gaseous IrO2, name: iridium dioxide
functional: B2GP-PLYP-D3(BJ)//ωB97X-D3(BJ)
remark: not checked against measurements
vertical ionization energy: 10.49 eV
adiabatic ionization energy: 10.21 eV
vertical electron affinity: 3.34 eV
adiabatic electron affinity: 3.44 eV
anion vertical detachment energy: 3.41 eV

amorphous SiO₂ with 4.1 OH per 100 Å² of surface, reaction O-[C3H9Si]* + HfCp(NMe2)3 → O-Hf(C5H5)(NMe2)2* + [C3H9Si]NMe2 (HfCp(NMe2)3 = (cyclopentadienyl)tris(dimethylamido)hafnium) at a full inhibitor layer of (dimethylamino)trimethylsilane (bound by SiMe3(NMe2) + H* → SiC3H9* + C2H7N; 2.8 per nm²), 1.45 nm² supercell, gas pressure 10 Pa
functional: transition-state theory on rev-vdW-DF2//r2SCAN+rVV10
remark: not checked against measurements; an unconfirmed saddle; one patch of a glass that a learned potential made; the slab has a lower form; with estimated vibrations
log10 of the rate constant of the reaction from the adsorbed state in s⁻¹ (250 °C): -17.4

copper dialuminide [I4/mcm], Ta impurity, chemical potentials bounded by the elemental phases or spontaneous vacancy formation, competing compounds not considered
functional: PBEsol on r2SCAN geometries
remark: the same calculation in r2SCAN missed its lab check
equilibrium activation energy of diffusion by Al vacancies, from its most stable site (Cu-rich): 1.98 eV
equilibrium activation energy of diffusion by Al vacancies, from its most stable site (Al-rich): 2.24 eV

interstitial O in amorphous In-Ga-Zn-O with an In:Ga:Zn atomic ratio of 2:3:1, site-averaged
functional: HISS
remark: a learned potential made the glass; not checked against measurements, and a related check on crystals missed
transition level below conduction band (0/-2): 1.54 eV
transition level above valence band (0/-2): 2.09 eV